oxygen vacancy (V_O) in a-InGaZnO4, 64 electron-trapping sites sampled, Fermi level at the CBM / HSE06 (remark: a learned potential made the glass; not checked against measurements) / share of sites whose stable charge is +2: 64 % / share of sites whose stable charge is 0: 36 %
an O vacancy in amorphous In-Ga-Zn oxide (In:Ga:Zn = 4:1:1), 23 sampled sites that can trap electrons, Fermi level at the conduction band minimum / HSE06 (remark: a learned potential made the glass; not checked against measurements) / share of sites whose stable charge is +2: 96 % / share of sites whose stable charge is 0: 4 %